Computed values

DFT (r2SCAN) gives Al substituting for Zn (site 2 of 4) in Mg3Zn5O8 in Cm (1 in 10) an a of 10.34 angstrom, a lattice constant b of 6.506 angstrom, a unit-cell parameter c of 5.624 angstrom, an avg. dopant–NN distance (4 neighbors) of 1.796 angstrom and a relative variation of the volume per atom of 0.094 %.